Calculations on the (11-20) facet of KAgF6 [R-3m] (7.7 Å film) with mBEEF yield a CBM depth below vacuum of 8.21 eV.